Computed values

ordered Mg0.5Hg0.5Te (C2/m) / r²SCAN / lowest optical phonon frequency at Γ (imaginary shown as negative): -27.23 cm^-1
HfO4Sn (Pmmm), lattice parameters set to SnGeO4 values / HISS / lowest optical phonon frequency at Γ (imaginary shown as negative): -168.1 cm^-1
Mg3Y2Hf (P4/mmm) / WC / lowest optical phonon frequency at Γ (imaginary shown as negative): 78.55 cm^-1
BaCo2Sn2 (I4/mmm), lattice parameters set to BaIr2Sn2 values / r²SCAN / lowest optical phonon frequency at Γ (imaginary shown as negative): -59.89 cm^-1
ordered Sc0.25In0.25Al0.5N (P2/m), under 6 GPa pressure / r²SCAN / lowest optical phonon frequency at Γ (imaginary shown as negative): 166.2 cm^-1 / directionally averaged lattice thermal conductivity κ_L at 300 K: 18.75 W/m-K / orientation-averaged phonon thermal conductivity at 300 K for isotopically pure material: 18.77 W/m-K
BaCaZn2Al2 (P-3m1) / HSEsol / lowest optical phonon frequency at Γ (imaginary shown as negative): 64.18 cm^-1
ordered NaAlS0.5Se1.5 (C2), lattice parameters set to Ag2Al2SSe3 values / r²SCAN / lowest optical phonon frequency at Γ (imaginary shown as negative): 43.98 cm^-1 / orientationally averaged electronic relative permittivity ε_r,∞: 4.130 / isotropically averaged refractive index n(λ → ∞): 2.032
BCa3N3 (P4/mmm) / HSEsol / lowest optical phonon frequency at Γ (imaginary shown as negative): 108.6 cm^-1
O4SnSr2 (Cmce), under 10 GPa pressure / MACE-MPA-0 (machine-learned potential) / lowest optical phonon frequency at Γ (imaginary shown as negative): 19.35 cm^-1
Ta3IrGa5 (P-62m) / PET-OMat-S (machine-learned potential) / lowest optical phonon frequency at Γ (imaginary shown as negative): 81.73 cm^-1
Si2TiW (P21/m) / GGA-PBEsol / lowest optical phonon frequency at Γ (imaginary shown as negative): 123.2 cm^-1 / electron-phonon coupling strength λ: 0.541 / mean free path l_e of conduction electrons at 300 K: 3.280 nm
LiSe2Zr (P-3m1), uniaxially strained by +1.5% along [0001] / GGA-PBEsol / lowest optical phonon frequency at Γ (imaginary shown as negative): 143.4 cm^-1
Cu2Pd (C2/m) / r²SCAN / lowest optical phonon frequency at Γ (imaginary shown as negative): 106.2 cm^-1
AsPdS4V2 (P-3m1) / GGA-PBEsol / lowest optical phonon frequency at Γ (imaginary shown as negative): 39.23 cm^-1
Cd2InLiS2Se2 (Fmm2) / GGA-PBEsol / lowest optical phonon frequency at Γ (imaginary shown as negative): 56.27 cm^-1
PSi (C2/m), uniaxial [010] strain of +3%, laterally clamped / HSE06+D3(BJ) / lowest optical phonon frequency at Γ (imaginary shown as negative): 99.94 cm^-1
Cd2O6SbY (R3) / r²SCAN / lowest optical phonon frequency at Γ (imaginary shown as negative): 89.41 cm^-1 / orientationally averaged electronic relative permittivity ε_r,∞: 4.175 / isotropically averaged refractive index n(λ → ∞): 2.043 / birefringence n_∥ − n_⊥ relative to the optic axis: -0.054
VS2 (R-3m), +1.6% biaxial strain in the (0001) plane / HSE06+D3(BJ) / lowest optical phonon frequency at Γ (imaginary shown as negative): 232.8 cm^-1
ordered CdSe0.5Te0.5 (I-42d) / HSE / lowest optical phonon frequency at Γ (imaginary shown as negative): 41.79 cm^-1
Ag3Pt (Pm-3m) / SevenNet-l3i5 (machine-learned potential) / lowest optical phonon frequency at Γ (imaginary shown as negative): 113.0 cm^-1
AuMoZr2 (P4/mmm), strained +1.5% in shear between [100] and [001] / PET-MAD-S 1.6 (machine-learned potential) / lowest optical phonon frequency at Γ (imaginary shown as negative): 93.78 cm^-1
Se6Sn2Zr (R-3) / DFT-LDA / lowest optical phonon frequency at Γ (imaginary shown as negative): 16.43 cm^-1
Ta2CrRu (Fm-3m) / MACE-MPA-0 (machine-learned potential) / lowest optical phonon frequency at Γ (imaginary shown as negative): 173.4 cm^-1
SrSn5 (P6/mmm), on the lattice of SrIn5 / r²SCAN / lowest optical phonon frequency at Γ (imaginary shown as negative): 18.50 cm^-1
CaO6Zn5 (C222) / GGA-PBEsol / lowest optical phonon frequency at Γ (imaginary shown as negative): 108.4 cm^-1
ordered Ta0.8Nb0.2W (P4/mmm) / PET-OMAD-S (machine-learned potential) / lowest optical phonon frequency at Γ (imaginary shown as negative): 38.94 cm^-1
AgGaTe2 (I-42d) / BLYP+D4 / lowest optical phonon frequency at Γ (imaginary shown as negative): 19.85 cm^-1
PbCdSe2 (R3m) / DFT-LDA / lowest optical phonon frequency at Γ (imaginary shown as negative): 31.51 cm^-1
LuPb (Cmcm), lattice parameters set to ScPb values / PET-MAD-S 1.6 (machine-learned potential) / lowest optical phonon frequency at Γ (imaginary shown as negative): 25.78 cm^-1
Ca3InO (Pm-3m) / DFT-LDA / lowest optical phonon frequency at Γ (imaginary shown as negative): 117.2 cm^-1
Co4GdMn (F-43m) / r²SCAN (remark: not the ground state) / lowest optical phonon frequency at Γ (imaginary shown as negative): 131.6 cm^-1
AgAl2NaS4 (I-4), (001)-plane biaxial strain: +1% / CHGNet 0.3.0 (machine-learned potential) / lowest optical phonon frequency at Γ (imaginary shown as negative): 44.08 cm^-1